Computed values

Compound  Space group  Functional  Mixing energy relative to Ba5Ca and Sr5Ca in the P-62m structure [meV/atom]
Ba2Sr3Ca  Amm2, #38  DFT (LDA)  6.035